Calculated properties

compound; symmetry; functional; remark; formation enthalpy [eV atom⁻¹]; observed
AlAsBiIn; Pmm2; r²SCAN; -; -0.21; -
BaScCu2Si2; P-3m1; MACE-MPA-0 (machine-learned potential); -; -0.51; -
NbP2Y; R-3m; HSE06; -; -1.28; -
K2PdS2; Cmc2_1; r²SCAN; -; -1.08; -
Rb2LiAlCl6; Fm-3m; WC; doubtful: it includes the strain energy of another functional's geometry; -1.85; -
As5GaP2Sb6; R3m; PET-OMat-S (machine-learned potential); -; 0.18; -
Al3CaIr; I4mm; GGA-PBEsol; -; -0.50; -
AuSbSr2; Fm-3m; LDA; doubtful: it includes the strain energy of another functional's geometry; -0.93; -
InB3P3Sb; R3m; SOGGA; -; 0.17; -
SSc2; P-3m1; RPA@r2SCAN; -; -1.39; -
IrPt3Si8; Pm-3m; GGA-PBEsol; -; -0.56; -
SiBiSe3; P-31m; PET-OMAD-S+D3(BJ) (machine-learned potential); -; -0.39; -
BaS3Zr; C2/m; r²SCAN; -; -2.11; -
AsO4Ta; Cm; SevenNet-l3i5 (machine-learned potential); -; -2.05; -
Br2ClNbO; C2; HSE06+D3(BJ); -; -1.66; -
Zn4Ag4Ge; I4/mmm; optB88-vdW; doubtful: it includes the strain energy of another functional's geometry; 0.04; -
Hg2La3; I4/mmm; GGA-PBEsol; -; -0.44; -
AsPSc2Se8; C2; SevenNet-0+D3(BJ) (machine-learned potential); -; -0.68; -
wadsleyite (Mg2O4Si); Imma; r2SCAN+D3(BJ); -; -3.09; formation enthalpy -2139 kJ/mol, or -3.1676 eV/atom (wadsleyite, 298 K)
Al4As3GaN2; R3m; optPBE-vdW; doubtful: it includes the strain energy of another functional's geometry; -0.42; -
Cd2F6Mg; P-31m; r2SCAN+rVV10; -; -2.88; -
AlBiInSb; Pmm2; GGA-PBEsol; -; 0.00; -
F6Na2Pt; Fm-3m; rev-vdW-DF2; doubtful: it includes the strain energy of another functional's geometry; -2.09; -
AuCl2Rb3; I4/mmm; GGA-PBEsol; -; -1.32; -
GaAl3PAs3; Cm; rSCAN; doubtful: it includes the strain energy of another functional's geometry; -0.62; -
Ga3AlSbAs3; Amm2; GGA-PBEsol; -; -0.25; -
PtRu2Y3; P4/mmm; LDA; doubtful: it includes the strain energy of another functional's geometry; -0.59; -
IrSr2Zn; Amm2; r²SCAN; -; -0.30; -
AlCaIr2Nb; I-4m2; GGA-PBEsol; -; -0.57; -
Al2CuTi3; P4/mmm; optPBE-vdW; -; -0.31; -
wolframite-type NbO4Sc; -; optB86b-vdW; doubtful: it includes the strain energy of another functional's geometry; -3.23; -
AgF5GaRb; Pmmm; LDA; -; -2.37; -